r2SCAN+rVV10 predicts that the neutral Ti vacancy (site 1 of 4) in Pt₄Ti₄GeSi₃ (space group R3m) (periodic cell with 36 atoms) has a largest atomic spin magnetic moment of 0.152 μ_B.
DFT-PBEsol gives the neutral Rh vacancy (next to 6 Ce and 3 Pb) in PbRhCe (space group P6̄2m) (27-atom supercell, elemental reference states) a defect formation energy of 1.64 eV.
r2SCAN+D3(BJ)-ATM gives Hf₂ScCaN₄ (space group Imma) a formation energy from the elements of -2.00 eV per atom.
DFT-PBEsol gives NiY₂Ge₆(010) (space group Amm2) (7.9 Å thin film) (remark: doubtful) a DOS within ~0.2 eV of EF of 0.405 states/eV per atom.